DFT results

* tetragonal ScTa2Al4 (I4/mmm, tetragonal): HISS+SOC N(E) within ~0.2 eV of EF 0.253 states/eV per atom
* rhombohedral SrMgAg4Sn2 (R-3m, rhombohedral): WC N(E) within ~0.2 eV of EF 0.286 states/eV per atom
* tetragonal UCoGa5 (P4/mmm, tetragonal), biaxial ε∥ = +1.5%, (001) plane: r²SCAN N(E) within ~0.2 eV of EF 0.465 states/eV per atom, strain energy 5.065 meV per atom, average in-plane stress (σxx + σyy)/2 (tensile > 0) 3.123 GPa
* tetragonal UWN4 (P4/mmm, tetragonal): PBEsol N(E) within ~0.2 eV of EF 0.381 states/eV per atom